compound; symmetry; system; functional; result
Yb2RhH6; Fm-3m; -; r2SCAN; total magnetic moment per atom 0.00 μB per atom
SrNi2Si; P63/mmc; -; PBEsol; intrinsic resistivity at 300 K 12.2 μΩ·cm
LaCdSn2; P4/mmm; -; r2SCAN; ΔH_f -0.54 eV per atom
K4MgCl6; No. 167; temperature: 300; r2SCAN; "lattice contribution to the thermal conductivity at 300 K, maximized over direction (Boltzmann equation, r2SCAN functional) 0.80 W m-1 K-1; lattice contribution to the thermal conductivity at 300 K (directional average, single isotope per element, r2SCAN + BTE) 0.65 W m-1 K-1; 4-phonon to total scattering rate ratio for heat-carrying modes (phonon BTE, r2SCAN, 300 K) 14 %; phonon MFP at 50% of cumulative κ_L at 300 K from the Boltzmann transport equation with r2SCAN 6.5 nm"